Computed values

* TaAlCa2O6 (C2/m): r²SCAN average electron effective mass 1.20 m0
* Au2ZnBr4 (I-42m): r2SCAN+rVV10 average electron effective mass 0.23 m0
* C15H16N4O2 (Cc): r2SCAN+rVV10 average electron effective mass 9.80 m0
* Ca3SbN (P6_3/mmc): r²SCAN average electron effective mass 0.49 m0
* Er2NdNa3Te6 (C2/m): r2SCAN+rVV10 average electron effective mass 0.45 m0
* LaGaSe3 (C2/m): r2SCAN+rVV10 average electron effective mass 0.65 m0
* Cr4Mn3CeO12 (Im-3): r2SCAN+U average electron effective mass 3.90 m0
* Ca6N3HCl2 (P-3m1): r²SCAN average electron effective mass 1.00 m0
* Y2CS (R3m): r²SCAN average electron effective mass 0.33 m0
* Pu2CdK3O9 (P-3m1): r²SCAN average electron effective mass 5.50 m0
* Ba3ScRhO6 (R-3c): r²SCAN average electron effective mass 3.40 m0
* C22H18Ag4N4O8 (P-1): r2SCAN+rVV10 average electron effective mass 11.00 m0
* VGa2KO6 (C2/c): r²SCAN average electron effective mass 2.80 m0
* AmSr2K3O6 (C2/m): r²SCAN average electron effective mass 6.80 m0
* Rb4Br3Cl (Pm-3m): r2SCAN+rVV10 average electron effective mass 0.40 m0
* HfMnMg2O6 (R3): r2SCAN+U average electron effective mass 1.70 m0
* KBCF6 (P2_1/c): r²SCAN average electron effective mass 0.99 m0
* C15H14FNO4 (Pc): r2SCAN+rVV10 average electron effective mass 10.00 m0
* LiNaBrCl (P6_3mc): r2SCAN+rVV10 average electron effective mass 0.42 m0
* Bi4As2Se3 (P-3m1): r2SCAN+rVV10 average electron effective mass 0.14 m0
* Ga2MnO4 (Imma): r2SCAN+U average electron effective mass 0.28 m0
* BeLiPO4 (I-4): r²SCAN average electron effective mass 0.59 m0
* C12H8F3N3O (P-1): r2SCAN+rVV10 average electron effective mass 3.30 m0
* ordered Cs0.75K0.25F (Cmmm): r²SCAN average electron effective mass 0.50 m0